DFT results

Formula & System & Functional & Remark & Arrhenius activation energy referenced to the adsorbed state at 250 °C [eV] & log10 k$_{fwd}$ (k$_{fwd}$ in s⁻¹, adsorbed reactant) at 250 °C & Base-10 logarithm of the per-site forward rate in s⁻¹ at 250 °C, assuming no reverse reaction \\
\hline
amorphous SiO2 with 4.1 OH per nm², carrying the product of O-H* + Mo(PhEt)2 → O-Mo(PhEt)(PhEt·H)* & reaction Mo(PhEt)(PhEt·H)* + H2 → MoH(PhEt)(PhEt·H)* + H* (with that H on an atom that held the fragment), supercell area 1.45 nm², p$_{gas}$ = 10 Pa & transition-state theory on optB88-vdW//r2SCAN+rVV10 & not checked against measurements; a lower path may exist; a structure isn't fully relaxed; one patch of a glass that a learned potential made; the precursor's own reaction is doubtful; the saddle covers only part of the step; the slab has a lower form & 1.04 & 1.3 & -6.2 \\